Calculated properties

DFT (PBE) run on tetragonal ordered AlP0.25As0.75 in I-42m finished: calculated smallest valence-to-conduction band gap at the same k-point = 1.502 eV
DFT (PBE) run on tetragonal BaSrTi2O6 in P4/mmm, ε_biax = +2.4% in the (100) plane (remark: doubtful) finished: reciprocal of the direction-averaged inverse hole effective mass = 1.211 mₑ
DFT-LDA run on Al2NP in R3m, -0.5% uniaxial strain along [1-100] finished: calculated energy gap = 0.00 eV
DFT-LDA run on zinc-blende Si0.5Ge0.5, ε_biax = -0.5% in the (001) plane finished: strain energy = 0.511 meV/atom, mean in-plane normal stress in the tension-positive convention = -0.795 GPa
DFT (PBE) run on TiW in Cmmm, -1% biaxial strain in the (001) plane finished: atomic volume = 16.0 Å^3/atom
GFN1-xTB (tight binding) run on monoclinic ordered Sc0.125In0.875N in C2/m, -2% axial strain in the [001] direction finished: atomic volume = 11.2 Å^3/atom
PBE+D3(BJ) run on trigonal SnPtS3Se in P3m1 finished: calculated smallest valence-to-conduction band gap at the same k-point = 1.308 eV
DFT (r2SCAN) run on tetragonal Sr3Fe2O5Br2 in I4/mmm finished: net spin moment = 0.77 μB per atom
GFN1-xTB (tight binding) run on trigonal Al3PAs2 in P3m1 (remark: without LO-TO splitting) finished: highest phonon wavenumber at q = 0 (without LO–TO splitting) = 408 1/cm
DFT (PBE) run on tetragonal TaSbS5 in I4mm finished: atomic volume = 37.6 Å^3/atom
WC run on HfTi3Si4 in Pmmm finished: atomic volume = 15.0 Å^3/atom
SevenNet-0 (machine-learned potential) run on HfMoN2 in Pmm2 finished: atomic volume = 10.9 Å^3/atom